First-principles data

Formula, Space group, Method, Result
Co(ClO₄)₂, "R3̄, no. 148", r2SCAN+rVV10, "barrier to sliding 6.25 meV/Å²; barrier to sliding, at the harder gap if there are two 6.25 meV/Å²"
Nb₃Te₂, "I4/mmm, no. 139", r2SCAN+D4, "barrier to sliding 2.96 meV/Å²; barrier to sliding, at the harder gap if there are two 2.96 meV/Å²"
Ba₄O₃, "R3̄m, no. 166", r2SCAN, "barrier to sliding 0.37 meV/Å²; barrier to sliding, at the harder gap if there are two 0.37 meV/Å²"
CuI₃, "P2/c, no. 13", r2SCAN+rVV10, barrier to sliding 3.90 meV/Å²